Computed values

formula & system & functional & remark & transition level above valence band of amorphous Al2O3 (+2/+1) [eV] & transition level above valence band of amorphous Al2O3 (+1/0) [eV] \\
\hline
V_O + 2 H near the a-Al$_{2}$O$_{3}$/a-SiO$_{2}$ interface & 0.6 Å into the amorphous Al2O3 from interface 1 & HSE06 & one site in one model; a metastable level; includes a wider rearrangement of the stack; this method missed its lab check & 4.83 & 1.38 \\